A missing gallium atom next to a tin-for-gallium substitution in wurtzite gallium(III) nitride (charge +1, spin 3/2, about Cs symmetry, nucleus: Ga with 4 N at 1.93 to 1.95 Å, 1.93 Å from the atom with the most spin, mean of 2 alike, the higher in isotropic coupling's size of 2 such) was studied in r2SCAN on HSE06 geometries (remark: the ground state is unsure), where its quadrupole coupling eQVzz/h of ⁶⁹Ga equals 8.99 MHz and its net spin on the atom (in its Voronoi cell) equals -0.006 electrons.